Calculations on Sb2Al3As5 (I-4m2) (at 3 GPa) with r2SCAN (remark: without LO-TO splitting) yield a top optical phonon of 401 cm-1.
Calculations on Co5Pt (Cmmm) with PET-OMat-S (machine-learned potential) (remark: without LO-TO splitting) yield a top optical phonon of 252 cm-1.
With HSE06, we obtain for MgTiPdIn (F-43m) (remark: without LO-TO splitting) a top optical phonon of 258 cm-1.
Calculations on Ag4Al (Immm) with HSE06 (remark: without LO-TO splitting) yield a top optical phonon of 197 cm-1.
Calculations on solid hydrogen peroxide (HO) (at 4 GPa) with r²SCAN+D3(BJ) (remark: without LO-TO splitting) yield a top optical phonon of 3283 cm-1.
Calculations on MgLiCuSnS4 (I-4) (+3% biaxial strain in the (001) plane, other dimensions held) with PBEsol (remark: without LO-TO splitting) yield a top optical phonon of 332 cm-1.
Calculations on Zn3Sn2Te5 (C2/m) with PBEsol (remark: without LO-TO splitting) yield a top optical phonon of 141 cm-1.
Calculations on MoTi2SiC4 (P3m1) with r2SCAN (remark: without LO-TO splitting) yield a top optical phonon of 788 cm-1.
With AM05, we obtain for CoSb2 (I4/mcm) (remark: without LO-TO splitting) a top optical phonon of 171 cm-1.
With r2SCAN, we obtain for Sr2Cd4AlInSi2 (C2) (remark: without LO-TO splitting) a top optical phonon of 310 cm-1.
With SevenNet-0 (machine-learned potential), we obtain for BaSr3Zn2 (P4mm) (+2% uniaxial strain along [001], other dimensions held) (remark: without LO-TO splitting) a top optical phonon of 105 cm-1.
With PBEsol, we obtain for InAl4Sb5 (I-4m2) (-2.4% biaxial strain in the (001) plane) (remark: without LO-TO splitting) a top optical phonon of 341 cm-1.